HISS+SOC gives Nb3CuAu2Zn6 (space group Cmmm) (uniaxial strain ε = -3.6% along [010]) a volume of 15.3 Å³ per atom.